Relaxed structures from a DFT study of Si on Ta's site in a stack of amorphous Ta2O5 between TiN(001) electrodes with 5.2 more O per nm²

They can include metastable forms and reference structures, such as a clean host or a free molecule. Learned potentials proposed many of the starting structures, and made any amorphous part.

A periodic cell (N65O112SiTa39Ti65), relaxed in r2SCAN:
282
Lattice="10.79 0 0 0 10.79 0 -1.1909 1.031 29.9205" pbc="T T T"
Ti 9.652 1.375 0.048
Ti 10.45 7.93 0.029
Ti 7.128 2.937 0.104
Ti 0.607 3.813 0.106
Ti 6.353 7.165 0.1
Ti 1.336 10.458 0.124
N 2.615 4.237 0.222
N 7.563 0.893 0.311
N 0.968 1.75 0.295
N 5.065 2.549 0.265
N 9.229 3.367 0.312
N 6.774 5.032 0.293
N 0.1 5.906 0.261
N 4.232 6.753 0.263
N 8.408 7.536 0.255
N 1.797 8.407 0.291
N 5.944 9.238 0.29
N 10.068 10.04 0.304
N 3.417 0.113 0.385
Ti 5.507 0.498 0.397
N 5.506 0.503 2.334
N 9.659 1.33 2.336
N 7.157 2.981 2.315
N 0.53 3.828 2.299
Ti 2.616 4.232 2.329
N 4.672 4.655 2.304
Ti 6.755 5.071 2.336
N 8.825 5.474 2.331
Ti 0.107 5.9 2.327
N 2.181 6.309 2.311
Ti 4.237 6.712 2.317
N 6.333 7.13 2.302
Ti 8.417 7.538 2.343
N 10.483 7.963 2.308
Ti 1.788 8.371 2.337
N 3.846 8.799 2.334
N 7.995 9.622 2.332
N 1.342 10.455 2.311
Ti 3.381 0.093 2.393
Ti 7.629 0.908 2.395
Ti 0.949 1.756 2.361
N 3.013 2.171 2.357
Ti 5.05 2.625 2.373
Ti 9.233 3.419 2.356
Ti 5.92 9.166 2.386
Ti 10.07 10.032 2.354
Ti 5.505 0.497 4.428
N 2.601 4.236 4.446
N 0.102 5.894 4.443
Ti 6.335 7.138 4.45
N 1.765 8.381 4.449
Ti 1.351 10.457 4.446
N 7.58 0.913 4.499
Ti 9.648 1.333 4.476
N 0.94 1.746 4.468
Ti 3.019 2.171 4.478
N 5.087 2.578 4.487
Ti 7.16 2.99 4.471
N 9.237 3.406 4.47
Ti 0.521 3.828 4.457
Ti 4.676 4.647 4.463
N 6.748 5.062 4.479
Ti 8.822 5.473 4.465
Ti 2.178 6.307 4.478
N 4.259 6.72 4.452
N 8.402 7.551 4.467
Ti 10.47 7.96 4.476
Ti 3.844 8.789 4.473
N 5.917 9.209 4.481
Ti 7.99 9.631 4.477
N 10.063 10.046 4.473
N 3.424 10.874 4.477
Ti 0.071 5.896 6.55
Ti 1.767 8.411 6.549
N 5.504 0.5 6.584
Ti 7.569 0.908 6.619
N 9.651 1.333 6.632
Ti 0.939 1.716 6.571
N 3.018 2.162 6.617
Ti 5.103 2.565 6.628
N 7.163 2.987 6.65
Ti 9.222 3.404 6.592
N 0.521 3.82 6.587
Ti 2.622 4.217 6.559
N 4.685 4.635 6.613
Ti 6.757 5.07 6.618
N 8.811 5.486 6.599
N 2.18 6.302 6.608
Ti 4.29 6.689 6.558
N 6.326 7.137 6.613
Ti 8.364 7.548 6.605
N 10.467 7.978 6.601
N 3.839 8.785 6.592
Ti 5.909 9.23 6.598
N 7.983 9.636 6.637
Ti 10.061 10.07 6.583
N 1.349 10.459 6.593
Ti 3.428 10.893 6.566
N 0.976 1.727 8.621
N 9.249 3.43 8.613
N 2.602 4.224 8.596
N 0.091 5.903 8.608
N 4.257 6.686 8.637
N 8.377 7.561 8.647
N 1.739 8.372 8.585
N 5.864 9.241 8.635
N 3.419 10.879 8.559
N 7.595 0.918 8.717
N 5.097 2.522 8.689
N 6.76 5.087 8.713
Ti -0.284 8.016 8.739
N 10.065 10.072 8.681
Ti 0.491 3.859 8.787
Ti 2.166 6.269 8.777
Ti 3.817 8.684 8.8
Ti 2.966 2.221 8.928
Ti 7.239 2.966 8.906
Ti 9.73 1.297 8.97
Ti 4.684 4.634 9.01
Ti 6.307 7.144 9.014
Ti 7.94 9.68 8.956
Ti 1.446 10.475 9.03
Ti 5.302 0.454 9.141
Ti 8.827 5.549 9.096
O 0.492 3.8 10.571
O -0.301 7.989 10.578
O 3.589 8.658 10.569
O 7.559 3.117 10.706
O 4.514 4.398 10.736
O 2.155 6.077 10.677
O 1.99 10.533 10.726
O 10.067 1.44 10.761
O 2.99 2.302 10.783
O 6.211 7.412 10.777
O 7.663 9.576 10.755
O 4.664 11.032 10.829
O 8.981 5.829 10.871
Si 3.449 10.002 11.511
Ta 0.212 2.564 12.011
Ta 9.83 7.188 12.087
Ta 3.93 3.158 12.24
Ta 6.675 8.722 12.184
O 5.729 2.681 12.39
Ta 2.104 5.629 12.433
Ta 7.509 3.404 12.564
O 4.738 9.367 12.572
O 9.53 3.387 12.731
O 1.856 3.646 12.687
O 8.156 7.715 12.847
O 0.272 5.979 12.893
O 0.841 1.06 13.05
O -0.092 8.703 12.988
O 2.598 9.88 13.038
O 2.805 7.18 13.134
O 3.934 4.882 13.184
O 6.924 5.07 13.175
O 7.026 10.288 13.268
O 5.603 7.496 13.596
O 3.788 1.991 13.912
Ta 0.677 10.127 13.887
O 7.701 2.189 14.006
Ta 3.805 8.499 14.096
O 9.54 10.725 14.076
Ta 5.728 5.776 14.569
Ta 7.882 11.222 14.674
O 1.714 8.536 14.972
O 5.542 3.927 15.256
O 4.233 6.809 15.448
O 4.272 9.692 15.506
Ta 4.522 2.363 15.558
O 5.982 1.003 15.686
O 7.139 6.362 15.668
O 7.274 9.667 15.813
O 0.585 10.589 15.762
O 9.751 7.954 15.855
O 3.041 3.423 16.122
O 1.021 5.807 16.241
O 8.892 1.031 16.488
Ta 0.863 7.636 16.487
O 0.53 2.737 16.634
Ta 7.997 8.076 16.556
Ta 5.377 10.286 17.02
Ta 0.09 1.035 17.1
O 5.785 8.347 17.208
O 4.142 1.267 17.277
Ta 1.795 4.257 17.283
O 2.575 7.96 17.351
O 7.689 3.27 17.501
O 5.475 5.451 17.47
Ta 4.194 6.969 17.533
Ta 7.2 5.047 17.924
O 8.402 6.516 17.905
O 3.017 5.491 17.962
O 8.537 8.972 18.079
O 6.723 11.117 18.202
O 1.556 11.233 18.172
Ta 8.094 1.577 18.326
O 0.133 7.776 18.299
O 4.123 10.038 18.599
O 2.501 2.93 18.731
O 9.877 1.101 18.765
O 0.505 4.43 18.764
Ta 3.118 1.04 19.107
O 4.597 7.478 19.267
Ta 9.381 7.761 19.447
O 7.048 4.983 19.704
O 8.027 2.353 20.068
O 7.417 7.917 20.229
O 4.665 1.284 20.311
Ta 1.22 3.602 20.295
Ta 3.673 8.81 20.305
O 9.23 6.259 20.515
O 2.551 10.386 20.62
O 1.873 1.797 20.724
O 9.654 9.059 20.847
O 2.43 4.779 20.962
O 2.743 7.459 21.125
O 7.087 10.631 21.124
O -0.446 3.429 21.207
Ta 7.247 6.292 21.313
O 5.377 5.991 21.446
O 4.844 9.242 21.623
Ta 8.52 3.073 21.8
Ta 5.626 0.891 21.948
Ta 8.069 9.246 21.881
Ta 3.576 5.907 22.187
O 6.683 2.324 22.294
O 7.978 4.764 22.311
Ta 2.063 11.515 22.425
O 7.462 7.603 22.722
O 3.989 1.441 22.904
O 0.41 11.051 23.063
O 3.997 4.337 23.158
O 1.821 5.947 23.221
O 9.154 2.148 23.297
O 1.814 2.428 23.305
O 8.787 10.117 23.346
O 4.202 7.288 23.402
O 2.849 9.968 23.426
O 5.842 10.408 23.509
Ta 4.455 9.132 23.771
Ta 3.335 2.952 24.362
Ta 9.705 11.491 24.426
Ta 1.382 5.911 24.972
O 0.461 7.633 25.016
O 5.155 3.058 25.288
O 2.428 4.248 25.34
O -0.257 5.06 25.459
O 0.307 1.377 25.561
O 4.607 8.761 25.615
O 3.018 1.463 25.679
O 8.365 1.249 25.766
O 7.863 4.275 25.875
O 9.569 10.006 25.873
O 5.495 5.94 25.98
O 2.659 6.87 26.021
O 1.326 9.844 26.322
Ta 6.081 4.192 26.374
O 9.211 7.224 26.417
Ta -0.069 8.574 26.542
Ta 9.154 5.437 26.737
Ta 4.337 7.204 26.75
Ta 1.687 11.678 26.841
Ta 8.799 11.206 27.429
O 1.892 2.53 28.046
O 5.844 3.751 28.14
O 3.695 5.881 28.136
O 7.633 6.015 28.068
O 0.792 7.63 28.05
O 7.079 10.72 28.112
O -0.07 11.479 28.137
O 8.542 2.204 28.204
O -0.64 4.844 28.19
O 5.049 8.168 28.202
O 9.366 9.265 28.16
O 2.731 10.553 28.195
Ti 1.85 3.08 29.725
Ti 7.61 6.404 29.781
Ti 1.003 7.417 29.821
Ti 2.683 9.937 29.84
Ti 3.474 5.677 29.872
Ti 6.781 10.674 29.913

A periodic cell (N65O112SiTa39Ti65), relaxed in r2SCAN:
282
Lattice="10.79 0 0 0 10.79 0 -1.1909 1.031 29.9205" pbc="T T T"
Ti 9.723 1.357 0.048
Ti 10.519 7.912 0.026
Ti 8.039 9.626 0.002
Ti 7.199 2.918 0.096
Ti 0.675 3.796 0.1
Ti 6.419 7.148 0.082
Ti 1.404 10.438 0.114
N 2.686 4.219 0.207
N 4.3 6.733 0.245
N 8.478 7.513 0.239
N 7.633 0.877 0.297
N 1.039 1.732 0.293
N 5.137 2.531 0.252
N 9.3 3.349 0.303
N 6.84 5.019 0.275
N 0.172 5.888 0.252
N 1.867 8.389 0.283
N 6.009 9.223 0.272
N 10.141 10.023 0.295
N 3.488 0.094 0.383
Ti 5.578 0.481 0.383
N 5.579 0.483 2.32
N 9.735 1.31 2.325
N 7.23 2.962 2.299
Ti 9.308 3.398 2.344
N 0.606 3.807 2.291
Ti 2.691 4.215 2.314
N 4.744 4.635 2.294
Ti 6.825 5.052 2.32
N 8.898 5.453 2.313
Ti 0.182 5.879 2.318
N 2.255 6.288 2.301
Ti 4.309 6.689 2.3
N 6.404 7.109 2.281
Ti 8.488 7.517 2.327
N 10.558 7.941 2.295
Ti 1.865 8.349 2.329
N 3.919 8.778 2.327
N 8.069 9.601 2.307
Ti 10.147 10.013 2.346
N 1.419 10.435 2.311
Ti 7.701 0.888 2.381
Ti 1.027 1.737 2.356
N 3.088 2.15 2.35
Ti 5.121 2.607 2.36
Ti 5.988 9.143 2.368
Ti 3.457 10.861 2.388
Ti 5.589 0.475 4.414
Ti 7.236 2.971 4.449
Ti 0.6 3.807 4.446
N 2.678 4.213 4.44
Ti 8.898 5.448 4.447
N 0.18 5.87 4.436
N 4.333 6.698 4.439
Ti 6.408 7.11 4.425
N 8.48 7.526 4.446
N 1.842 8.358 4.441
Ti 8.074 9.605 4.446
N 7.661 0.89 4.478
Ti 9.727 1.315 4.461
N 1.02 1.724 4.462
Ti 3.099 2.147 4.476
N 5.166 2.555 4.472
N 9.314 3.384 4.459
Ti 4.75 4.624 4.452
N 6.822 5.039 4.461
Ti 2.256 6.284 4.468
Ti 10.551 7.933 4.458
Ti 3.917 8.767 4.467
N 5.996 9.185 4.452
N 10.143 10.023 4.457
Ti 1.432 10.433 4.454
N 3.505 10.852 4.481
Ti 0.154 5.863 6.546
Ti 1.842 8.374 6.538
N 5.595 0.474 6.567
Ti 7.655 0.881 6.589
N 9.734 1.309 6.616
Ti 1.024 1.707 6.566
N 3.107 2.133 6.621
Ti 5.186 2.546 6.609
N 7.243 2.964 6.623
Ti 9.302 3.381 6.586
N 0.601 3.794 6.582
Ti 2.699 4.193 6.565
N 4.762 4.616 6.601
Ti 6.83 5.05 6.599
N 8.889 5.458 6.584
N 2.258 6.276 6.604
Ti 4.361 6.672 6.553
N 6.405 7.106 6.579
Ti 8.452 7.518 6.581
N -0.24 7.947 6.59
N 3.917 8.764 6.598
Ti 6.004 9.19 6.563
N 8.075 9.607 6.593
Ti 10.141 10.04 6.555
N 1.438 10.437 6.617
Ti 3.527 10.869 6.58
N 5.983 9.174 8.545
N 1.06 1.703 8.614
N 9.316 3.4 8.601
N 2.68 4.194 8.597
N 0.165 5.872 8.605
N 4.319 6.676 8.622
N 8.457 7.53 8.609
N 1.807 8.344 8.574
N 3.546 10.85 8.614
N 7.686 0.886 8.671
N 5.201 2.516 8.665
N 6.825 5.06 8.685
N 10.162 10.048 8.652
Ti 0.586 3.82 8.808
Ti 2.252 6.251 8.787
Ti -0.188 7.961 8.753
Ti 3.868 8.716 8.787
Ti 9.772 1.29 8.939
Ti 3.117 2.13 8.909
Ti 7.285 2.953 8.898
Ti 8.112 9.609 8.941
Ti 1.461 10.472 8.907
Ti 4.755 4.612 8.984
Ti 6.345 7.16 9
Ti 5.593 0.373 9.063
Ti 8.866 5.518 9.053
O 0.518 3.734 10.578
O -0.32 7.983 10.593
O 3.505 8.622 10.581
O 10.078 1.408 10.746
O 7.558 3.076 10.703
O 4.579 4.393 10.712
O 2.154 6.061 10.69
O 6.108 7.551 10.703
O 7.916 9.546 10.703
O 1.889 10.551 10.723
O 5.68 10.649 10.728
O 3.171 2.176 10.782
O 8.884 5.809 10.821
Si 2.98 9.741 11.619
Ta 0.172 2.494 12.04
Ta 9.593 7.252 12.04
Ta 6.443 9.085 11.961
Ta 3.927 3.208 12.208
O 5.706 2.672 12.392
Ta 1.923 5.626 12.435
Ta 7.466 3.422 12.553
O 7.898 7.871 12.63
O 4.387 9.653 12.576
O 9.483 3.336 12.717
O 1.824 3.617 12.662
O 0.076 5.995 12.805
O 3.866 4.974 13.105
O 6.857 5.106 13.101
O -0.375 8.684 13.085
O 2.185 9.671 13.072
O 0.691 1.01 13.162
O 2.581 7.162 13.211
O 6.848 10.388 13.297
O 5.33 7.66 13.431
O 3.743 2.076 13.9
Ta 0.389 10.076 14.018
O 7.606 2.29 14.078
Ta 3.607 8.524 14.126
O 9.327 10.767 14.161
Ta 5.576 5.91 14.357
Ta 7.68 0.527 14.755
O 1.467 8.53 15.075
O 5.338 4.095 15.223
O 4.098 6.888 15.408
O 6.917 6.577 15.467
O 4.048 9.751 15.505
Ta 4.39 2.497 15.558
O 5.814 1.079 15.692
O 9.541 7.996 15.915
O 7.069 9.739 15.858
O 0.316 10.511 15.912
O 2.801 3.399 16.068
O 0.779 5.822 16.345
O 8.7 1.076 16.571
Ta 0.648 7.662 16.598
Ta 7.773 8.097 16.558
O 0.329 2.721 16.735
Ta 5.203 10.341 17.006
Ta -0.084 1.008 17.213
O 5.58 8.391 17.192
O 4.003 1.321 17.294
Ta 1.607 4.253 17.285
O 2.4 7.925 17.403
O 5.423 5.511 17.512
Ta 4.054 6.967 17.486
O 7.509 3.253 17.588
O 2.927 5.444 17.856
O 8.178 6.516 17.873
Ta 7.066 5.022 18.105
O 8.265 8.988 18.13
O 6.517 11.17 18.223
O 1.427 11.264 18.25
Ta 7.929 1.565 18.415
O -0.085 7.92 18.386
O 3.983 10.071 18.608
O 2.371 2.947 18.733
O 9.69 0.974 18.848
O 0.403 4.469 18.825
Ta 3.026 1.069 19.119
O 4.435 7.45 19.24
Ta 9.149 7.926 19.535
O 6.911 4.97 19.882
O 8.002 2.444 20.125
O 4.602 1.423 20.288
Ta 1.175 3.63 20.323
O 7.208 7.995 20.344
Ta 3.565 8.777 20.3
O 9.047 6.356 20.535
O 2.545 10.427 20.683
O 1.822 1.827 20.774
O 2.422 4.803 20.928
O 9.391 9.156 20.952
O 6.999 10.777 20.982
O 2.62 7.469 21.165
O -0.471 3.518 21.27
Ta 7.161 6.36 21.422
O 5.284 6.041 21.486
O 4.812 9.102 21.569
Ta 5.605 1.031 21.875
Ta 8.496 3.171 21.85
Ta 7.76 9.38 22.002
Ta 3.503 5.902 22.19
O 6.641 2.443 22.327
O 7.961 4.854 22.419
Ta 2.07 11.512 22.463
O 7.26 7.678 22.839
O 4.03 1.408 22.953
O 3.975 4.331 23.146
O 0.425 11.034 23.102
O 1.765 5.878 23.241
O 9.145 2.193 23.311
O 1.85 2.425 23.342
O 6 10.304 23.271
O 4.09 7.289 23.436
O 2.911 9.966 23.441
O 8.715 10.212 23.351
Ta 4.514 9.099 23.692
Ta 3.365 2.971 24.398
Ta 9.701 11.526 24.428
Ta 1.421 5.919 25.01
O 0.504 7.632 25.019
O 5.201 3.059 25.274
O 2.497 4.27 25.398
O -0.196 5.053 25.491
O 4.77 8.759 25.538
O 0.319 1.393 25.579
O 3.051 1.466 25.687
O 8.372 1.248 25.777
O 7.916 4.268 25.87
O 9.602 10.012 25.859
O 5.558 5.937 25.957
O 2.727 6.922 26.019
O 1.36 9.847 26.307
Ta 6.132 4.19 26.363
O 9.251 7.221 26.404
Ta -0.036 8.581 26.538
Ta 9.191 5.438 26.748
Ta 4.418 7.236 26.703
Ta 1.711 11.677 26.837
Ta 8.842 11.196 27.431
O 1.939 2.52 28.049
O 0.838 7.622 28.035
O 5.909 3.74 28.127
O 3.781 5.875 28.103
O 7.686 6.008 28.067
O 7.134 10.705 28.112
O -0.015 11.461 28.142
O 8.611 2.193 28.201
O -0.589 4.836 28.189
O 5.095 8.181 28.178
O 9.424 9.255 28.152
O 2.774 10.54 28.18
Ti 1.917 3.066 29.728
Ti 3.551 5.666 29.827
Ti 7.675 6.393 29.786
Ti 1.069 7.399 29.802
Ti 2.75 9.922 29.821

A periodic cell (N65O112SiTa39Ti65), relaxed in r2SCAN:
282
Lattice="10.79 0 0 0 10.79 0 -1.1909 1.031 29.9205" pbc="T T T"
Ti 9.629 1.361 0.018
Ti 10.423 7.918 0.007
Ti 7.108 2.923 0.079
Ti 0.581 3.799 0.087
Ti 6.334 7.151 0.081
Ti 1.31 10.443 0.097
N 2.59 4.227 0.214
N 0.075 5.89 0.249
N 8.384 7.522 0.237
N 7.539 0.882 0.286
N 0.945 1.738 0.277
N 5.041 2.536 0.253
N 9.206 3.355 0.293
N 6.751 5.022 0.279
N 4.207 6.739 0.254
N 1.773 8.393 0.278
N 5.921 9.225 0.271
N 10.044 10.025 0.285
N 3.394 0.102 0.371
Ti 5.483 0.489 0.373
N 5.483 0.491 2.312
N 9.636 1.319 2.313
Ti 0.923 1.746 2.338
N 7.134 2.973 2.292
Ti 9.21 3.409 2.338
N 0.508 3.818 2.287
Ti 2.589 4.226 2.311
N 4.649 4.646 2.293
Ti 6.734 5.058 2.311
N 8.802 5.464 2.318
Ti 0.082 5.887 2.307
N 2.158 6.299 2.303
Ti 4.214 6.708 2.298
N 6.309 7.119 2.287
Ti 8.394 7.525 2.325
N 10.46 7.949 2.294
Ti 1.765 8.358 2.32
N 3.823 8.787 2.322
N 7.972 9.609 2.307
Ti 10.048 10.021 2.329
N 1.32 10.444 2.292
Ti 7.607 0.9 2.37
N 2.991 2.161 2.359
Ti 5.029 2.61 2.355
Ti 5.895 9.157 2.359
Ti 3.358 10.869 2.376
Ti 5.491 0.482 4.404
N 0.911 1.737 4.425
Ti 7.132 2.997 4.442
Ti 0.498 3.826 4.439
N 2.58 4.233 4.424
Ti 4.653 4.655 4.445
Ti 8.793 5.472 4.449
N 0.079 5.884 4.435
Ti 6.309 7.124 4.43
N 8.378 7.539 4.447
N 1.744 8.374 4.436
Ti 7.966 9.605 4.444
N 10.039 10.031 4.436
Ti 1.326 10.444 4.419
N 7.555 0.905 4.46
Ti 9.62 1.322 4.457
Ti 2.996 2.168 4.492
N 5.07 2.574 4.457
N 9.212 3.401 4.453
N 6.722 5.058 4.467
Ti 2.157 6.297 4.47
N 4.233 6.716 4.451
Ti 10.448 7.944 4.458
Ti 3.824 8.782 4.457
N 5.894 9.196 4.455
N 3.403 10.862 4.461
N 5.486 0.492 6.547
Ti 0.878 1.709 6.514
Ti 2.603 4.267 6.533
Ti 1.76 8.4 6.536
Ti 10.06 10.034 6.532
N 1.328 10.449 6.543
Ti 3.412 10.836 6.543
Ti 7.537 0.898 6.564
N 9.611 1.324 6.591
N 3.004 2.153 6.585
Ti 5.13 2.577 6.566
N 7.143 2.995 6.619
Ti 9.179 3.431 6.572
N 0.5 3.815 6.587
N 4.659 4.645 6.59
Ti 6.705 5.072 6.64
N 8.783 5.479 6.589
Ti 0.055 5.876 6.559
N 2.158 6.306 6.602
Ti 4.262 6.717 6.584
N 6.297 7.13 6.596
Ti 8.337 7.521 6.586
N 10.453 7.958 6.584
N 3.814 8.788 6.62
Ti 5.879 9.211 6.59
N 7.965 9.618 6.585
N 0.922 1.729 8.513
Ti 3.014 2.134 8.525
N 7.554 0.902 8.634
N 9.248 3.433 8.619
N 2.598 4.207 8.576
N 0.07 5.867 8.617
N 8.362 7.543 8.617
N 1.732 8.389 8.601
N 5.869 9.203 8.572
N 10.056 10.052 8.604
N 3.4 10.925 8.595
N 5.081 2.543 8.672
N 6.692 5.083 8.72
N 4.199 6.722 8.694
Ti -0.271 7.998 8.718
Ti 9.585 1.293 8.76
Ti 0.51 3.777 8.818
Ti 2.177 6.267 8.766
Ti 3.687 8.865 8.911
Ti 8.023 9.596 8.906
Ti 7.188 3.033 8.959
Ti 5.551 0.421 9.095
Ti 4.595 4.527 9.122
Ti 8.814 5.559 9.088
Ti 6.187 7.19 9.056
Ti 1.306 10.569 9.082
O 9.58 1.24 10.631
O 0.827 3.371 10.615
O 2.073 6.11 10.636
O -0.335 8.029 10.557
O 7.499 3.222 10.702
O 3.301 9.347 10.651
O 7.934 9.521 10.681
O 5.705 10.705 10.746
O 1.211 11.129 10.732
O 4.331 4.094 10.829
O 8.932 5.846 10.845
O 6.046 7.603 10.768
Ta 0.131 1.954 11.678
O 3.567 1.222 11.761
Si 3.478 10.377 11.907
Ta 6.614 9.085 12.049
Ta 9.705 7.296 12.059
Ta 1.916 5.653 12.394
O 5.964 2.669 12.522
Ta 4.134 2.97 12.505
O 9.664 3.135 12.482
Ta 7.751 3.427 12.622
O 8.055 7.917 12.712
O 4.697 9.562 12.716
O 2.341 3.859 12.759
O 0.116 5.976 12.835
O -0.104 8.662 13.029
O 0.781 1.035 13.227
O 2.934 6.973 13.159
O 2.481 9.899 13.155
O 7.319 5.103 13.333
O 7.065 10.481 13.254
O 4.654 4.74 13.504
O 5.635 7.598 13.58
Ta 0.617 10.062 14.027
O 7.887 2.291 14.146
Ta 3.789 8.473 14.208
O 9.531 10.664 14.175
O 4.025 2.126 14.276
Ta 5.811 5.843 14.415
Ta 7.905 11.292 14.784
O 1.772 8.446 14.952
O 4.316 6.897 15.503
O 4.313 9.707 15.533
O 5.972 4.088 15.728
O 6.109 1.05 15.81
O 9.816 7.957 15.828
O 7.307 9.66 15.793
Ta 4.795 2.595 15.88
O 7.174 6.373 15.859
O 0.585 10.426 15.919
O 1.035 5.799 16.224
O 3.276 3.663 16.287
O 8.974 1.029 16.544
Ta 0.886 7.62 16.521
O 0.723 2.71 16.573
Ta 8.075 8.09 16.567
Ta 0.187 1.063 17.134
Ta 5.436 10.313 17.104
Ta 1.843 4.324 17.335
O 5.809 8.427 17.283
O 4.3 1.439 17.441
O 2.581 8.065 17.35
O 7.744 3.266 17.569
Ta 7.145 5.094 17.616
Ta 4.193 7.042 17.568
O 5.359 5.523 17.681
O 8.446 6.527 17.9
O 2.908 5.648 18.085
O 8.64 8.996 18.072
O 1.651 11.281 18.193
O 0.188 7.695 18.324
O 6.813 11.104 18.253
Ta 8.164 1.611 18.367
O 4.14 10.121 18.628
O 10.002 1.292 18.79
O 2.538 2.995 18.786
O 0.468 4.393 18.752
Ta 3.17 1.135 19.179
O 4.598 7.595 19.3
Ta 9.404 7.686 19.427
O 7.098 5.072 19.488
O 8.019 2.301 20.137
O 7.437 7.893 20.145
Ta 1.172 3.62 20.313
Ta 3.636 8.857 20.334
O 4.693 1.297 20.391
O 9.251 6.214 20.523
O 2.528 10.44 20.654
O 1.893 1.85 20.764
O 9.679 8.991 20.84
O 2.358 4.824 20.971
Ta 7.207 6.204 21.11
O 2.729 7.491 21.152
O 7.059 10.554 21.172
O -0.471 3.429 21.254
O 5.318 5.935 21.346
O 4.799 9.294 21.666
Ta 8.5 3.048 21.838
Ta 8.087 9.148 21.855
Ta 5.643 0.824 22.015
O 7.879 4.73 22.238
Ta 3.572 5.906 22.157
O 6.703 2.246 22.388
Ta 2.054 11.511 22.441
O 7.438 7.528 22.607
O 3.962 1.417 22.935
O 3.973 4.323 23.138
O 0.386 11.035 23.056
O 1.812 5.943 23.226
O 1.782 2.421 23.329
O 8.768 10.06 23.343
O 9.16 2.149 23.353
O 4.22 7.263 23.389
O 2.804 9.949 23.454
O 5.797 10.391 23.601
Ta 4.412 9.112 23.788
Ta 3.328 2.942 24.337
Ta 9.682 11.435 24.384
Ta 1.373 5.876 24.964
O 0.441 7.606 25.004
O 5.147 3.029 25.274
O 2.428 4.238 25.344
O -0.278 5.027 25.436
O 0.275 1.338 25.559
O 4.569 8.737 25.634
O 3 1.454 25.677
O 8.328 1.198 25.753
O 7.844 4.252 25.855
O 9.555 9.971 25.868
O 5.465 5.911 25.961
O 2.63 6.857 26.026
O 1.318 9.817 26.312
Ta 6.063 4.169 26.353
O 9.193 7.197 26.409
Ta -0.078 8.549 26.518
Ta 9.143 5.409 26.707
Ta 4.312 7.175 26.737
Ta 1.658 11.662 26.808
Ta 8.773 11.182 27.4
O 1.862 2.518 28.028
O 7.606 5.995 28.048
O 0.772 7.605 28.043
O 5.821 3.734 28.125
O 3.667 5.851 28.132
O 9.338 9.238 28.15
O 7.052 10.703 28.096
O -0.095 11.455 28.128
O 8.524 2.188 28.182
O -0.659 4.828 28.176
O 5.028 8.137 28.195
O 2.707 10.533 28.185
Ti 1.824 3.066 29.697
Ti 7.587 6.39 29.751
Ti 0.979 7.402 29.803
Ti 2.659 9.926 29.819
Ti 3.449 5.662 29.862
Ti 6.757 10.662 29.891
